First-principles data

formula & symmetry & functional & Hill-averaged shear modulus G$_H$ [GPa] & Hill Young's modulus E$_H$ [GPa] & C11 [GPa] & C12 [GPa] & C13 [GPa] & C33 [GPa] \\
\hline
Sc5RuAu4 & P4/mmm & PET-OMat-S (machine-learned potential) & 39.10 & 104.9 & 153.5 & 87.13 & 91.35 & 141.9 \\